First-principles data

compound	space group	method	resistivity times mean free path, ρλ (along c) [10⁻¹⁶ Ω m²]
Rh2PtAl3	P4/mmm	PBEsol	27.46
Ag2Y3Lu	No. 123	r2SCAN	43.13